Simulation summary

At the r2SCAN+rVV10 level, Rh₂TeSeBr₂ (Cm, no. 8) shows a mean Bader basin volume (Rh) of 16.4 Å³, a mean Bader basin volume (Te) of 28.8 Å³, a mean Bader basin volume (Se) of 25.8 Å³ and a mean Bader basin volume (Br) of 28.0 Å³.
According to r2SCAN, NaSiBO₄ (P6₃, no. 173) has an electron effective mass of 0.53 electron masses.
At the r2SCAN level, Ca₂Zn₁₅In₂ (R3̄m, no. 166) shows a permittivity at 633 nm (ε1) of -16 and a permittivity at 633 nm (ε2) of 40.
At the r2SCAN+rVV10 level, Ba₃Bi₂S₇ (C2/m, no. 12) shows a band centre from the valence band top (filled shells, S 3p) of -1.70 eV.
According to r2SCAN, Ca₃ScZr₂As₆ (C2/m, no. 12) has a plasma frequency of 2.71 eV, a rms Fermi velocity of 5.49 ×10⁵ m/s, a resistivity times mean free path of 38.7 ×10⁻¹⁶ Ω m², a lowest plasma frequency of 2.11 eV, a highest plasma frequency of 2.97 eV and a resistivity times mean free path along best axis of 31.9 ×10⁻¹⁶ Ω m².
According to r2SCAN+rVV10, Pb6Se5S (C2/m) has a formation energy of -0.67 eV per atom.
According to r2SCAN, ScRu₃Ga₄ (Pmma, no. 51) has a states at the Fermi level of 0.40 per eV per atom.
At the r2SCAN level, Nb₅Cu (Cmmm, no. 65) shows a unscreened plasma energy of free electrons of 5.28 eV, a least unscreened plasma energy over polarisations of 4.92 eV, a lowest plasmon of 14.32 eV, a plasmonic quality −ε1/ε2 at 633 nm of 0.41, a sunlight absorbed by an opaque piece of 32 % and a daylight through a 10 nm film of 17 %.
According to r2SCAN, Y₃Zr₂Zn₃ (Immm, no. 71) has a calculated band gap of 0.00 eV.
At the r2SCAN level, Zr₁₁Ni₄Zn₉ (Cmmm, no. 65) shows a states at the Fermi level per eV per atom of its element (Zr 4d) of 0.88, a states at the Fermi level per eV per atom of its element (Ni 3d) of 0.37 and a states at the Fermi level per eV per atom of its element (Zn 3d) of 0.014.
At the r2SCAN+rVV10 level, RbTlCdO₂ (C2/m, no. 12) shows a formation energy of -1.08 eV per atom.
At the r2SCAN level, ScNiPdAl (F-43m) shows an interband ε2 (3 eV) of 9.5 and an interband ε2 (5 eV) of 9.2.